Simulation summary

At the r²SCAN level, Ca2AuP [Fm-3m] shows a volume of 22.7 Å³ per atom.

At the Stillinger-Weber (force field) level, Zn2SeTe [P3m1] (at a pressure of 2 GPa) shows a volume of 24.9 Å³ per atom.